| formula | symmetry | case | theory | result |
|---|---|---|---|---|
| In5AlP6 | Pm | - | GLLB-SC | hole effective mass (harmonic mean over directions) 0.230 m_e |
| HfPd2Cu | I4/mmm, tetragonal | - | r²SCAN | length of lattice vector a 3.962 Å; unit-cell edge length c 7.755 Å; theoretical density 12.41 g/cm3; average distance from each atom to its closest neighbor 2.772 Å; minimum distance from Pd to any other atom 2.772 Å |
| Rb2LiInH6 | Fm-3m, cubic | - | GGA-PBEsol | CBM effective mass 0.40 m_e |
| CsV2S2O | P4/mmm | - | r2SCAN+SOC | DOS near EF (about ±0.4 eV) 0.303 states/eV per atom; largest atomic spin magnetic moment 2.004 Bohr magnetons; maximum magnitude of the site-projected orbital moment 0.015 Bohr magnetons |
| Ba2PtAl | R3m | - | MACE-MPA-0 (machine-learned potential) | K0 17 GPa |
| SnZrS2Se2 | C2/m, monoclinic | - | rev-vdW-DF2 | DOS near EF (about ±0.2 eV) 0.237 states/eV per atom |
| KAgO2 | Pmmm, orthorhombic | -3% biaxial strain in the (001) plane | PET-MAD-S 1.6 (machine-learned potential) | mean atomic volume 15 A^3/atom |
| Rh5Ge | C2/m | - | GGA-PBEsol | mean atomic volume 14 A^3/atom |